Computed values

Mg3CdSn2O8 (space group C2/m), Al substituting for Sn, 1 in 4 by PBEsol -> computed widest gap in the density of states around E<sub>F</sub> 1.527 eV, computed energy of the lowest unoccupied state relative to the highest occupied state 0.000 eV